Within r2SCAN meta-GGA, Ba2AgSb (Fm-3m, #225) (remark: without LO-TO splitting) is found to have a highest optical phonon frequency at Γ of 91 cm^-1.